Computed values

Q: What does r2SCAN on r2SCAN+rVV10 geometries give for the reaction Si-CH3 + NH3 → Si-NH2 + CH4 of one molecule with one Si-CH3 bond in organosilicate glass (SiCOH) with one methyl group to each Si (modelled as Si22C22O33H66) (at one 1.84 Å bond picked for a low product, with the attacked Si bonded to 3 O and 1 C, and the leaving C to 3 H and 1 Si at angles of 110°, 112° and 112° to the bond) (remark: the same calculation in r2SCAN+rVV10 missed its lab check on reaction energies; the glass is a bond-switching model)?
A: The reaction energy (from the free gas and the empty glass, with the by-product removed to the gas, negative if favourable) is -0.84 eV.

Task: estimate the optB88-vdW//rev-vdW-DF2 result for CH3CHCHCH2(a) → CH2CHCHCH2(a) + H(a) on the Ru(10-11) facet (remark: not checked against measurements).
Answer: reaction energy (each species adsorbed separately) -0.35 eV

Task: estimate the rev-vdW-DF2//r2SCAN+rVV10 result for the reaction Ru(tmm)(CO)3 → Ru(tmm)(CO)2* + CO* (Ru(tmm)(CO)3 = tricarbonyl(trimethylenemethane)ruthenium) at a full inhibitor layer of hexanethiol (bound by HexSH → C6H13S* + ½ H2; 5.6 per nm²), less one molecule per cell, on pristine (100) surface of TiN (1.78 nm² cell) (remark: not checked against measurements).
Answer: reaction energy (from the separated reactants to the adsorbed products) 1.90 eV

Task: estimate the PBE0-D3(BJ) on r2SCAN+rVV10 geometries result for the reaction Si-O + H2 → Si-H + H-O of one molecule with one Si-O bond in vitreous Si2N2O (mean over 3 typical bonds) (remark: the same calculation in r2SCAN+rVV10 missed its lab check on reaction energies; a learned potential made the glass; at some sites the attacked bond doesn't fully break).
Answer: reaction energy (from the free gas and the empty glass, negative if favourable) 1.91 eV

Task: estimate the r2SCAN+rVV10//rev-vdW-DF2 result for the reaction chain-C6* → CCCCC* + C* on Ru/Si-terminated CsCl-type RuSi(110) (chain-C6: a chain of bare carbon atoms) (remark: not checked against measurements).
Answer: reaction energy (each species adsorbed separately) 0.50 eV

Q: What does PBE0-D3(BJ) on r2SCAN+rVV10 geometries give for the reaction Si-O + NH3 → Si-NH2 + H-O of one molecule with one Si-O bond in organosilicate glass (SiCOH) with 25% of the bridging O atoms replaced by CH2 (Si32C16O48H32 supercell) (at one 1.62 Å bond picked for a low product, with the attacked Si bonded to 4 O, and the leaving O to 2 Si at an angle of 131° to the bond) (remark: the same calculation in r2SCAN+rVV10 missed its lab check on reaction energies; the glass is a bond-switching model)?
A: The reaction energy (from the free gas and the empty glass, negative if favourable) is 0.16 eV.

Task: estimate the HSE06-D3(BJ)//r2SCAN+rVV10 result for the reaction O-AlMe2* + O3 → O-AlMe(CH2-OOOH)* (oxidant's insertion; following O-H* + AlMe3 → O-AlMe2* + CH4; the grafted Al is bonded to one O and one OH of the surface) on hydroxylated alpha-Al2O3 (0001) surface with 15.3 bridging OH groups per square nanometre (1.37 nm² cell) (remark: not checked against measurements).
Answer: reaction energy (from the separated reactants to the product, at the best site found) -2.53 eV

Q: What does r2SCAN+rVV10 give for the reaction [S]* + Mo(NtBu)2(NMe2)2 → NMe2* + [S]Mo(NtBu)2(NMe2)* (Mo(NtBu)2(NMe2)2 = bis(tert-butylimido)bis(dimethylamido)molybdenum) at a full inhibitor layer of butanethiol (bound by BuSH → C4H9* + S* + ½ H2; 2.7 per nm²) on clean W(110) surface (1.48 nm² cell) (remark: not checked against measurements; the separated products may be too high)?
A: The reaction energy (from the separated reactants to the separated products) is 3.80 eV.

Q: What does ωB97M-V//r2SCAN+rVV10 give for the reaction Cl* + H* → HCl(g) (recombinative desorption) at the two atoms of one dimer (Ge-Cl and Ge-H) on otherwise Cl-covered Si(001)-2×1 (2.36 nm² cell) (remark: not checked against measurements)?
A: The reaction energy (to the separated products) is 2.17 eV, the reaction energy (to the adsorbed products, before desorption) is 1.65 eV and the desorption energy of the gaseous product is 0.52 eV.

Q: What does RPBE//rev-vdW-DF2 give for the reaction CH2* → CH* + H* on Si-terminated tetragonal MoSi2(112) (remark: not checked against measurements; the surface itself rearranges)?
A: The reaction energy (each species adsorbed separately) is -0.26 eV.

Task: estimate the rev-vdW-DF2 result for CH2CH(a) → CH2C(a) + H(a) on the Rh(111) facet (remark: not checked against measurements).
Answer: reaction energy (each species adsorbed separately) -0.48 eV

Q: What does r2SCAN+rVV10//rev-vdW-DF2 give for the reaction SiCl2* → SiCl* + Cl* on Ni/Si-terminated NiSi(111) precovered with 3.5 Cl per nm² (1.16 nm² cell) (remark: not checked against measurements)?
A: The reaction energy (each species adsorbed separately) is -0.71 eV.